Simulation summary

At the HSE06+BSE level, Cl6 Rb2 S1 (space group Fm-3m) shows a binding energy of the lowest direct exciton of 1.033 eV and an energy of the lowest bright exciton of 2.111 eV.
According to HSE06, NaGaO2 (sodium gallate) (space group R-3m) (+1% equibiaxial strain in (0001)) has a lowest optical phonon at the zone centre (negative if imaginary) of 167.6 cm⁻¹.
At the rMS-RPBEl level, Bi4 Mg5 Sr1 (space group P-3m1) (remark: doubtful: the gap is so narrow that the bands may be crossed or inverted) shows a computed band gap of 0.09 eV.
According to HSE06, Ge3 Si1 Ti4 Zr4 (space group I4mm) has a density of states within about 0.4 eV of the Fermi level of 0.608 states/eV per atom.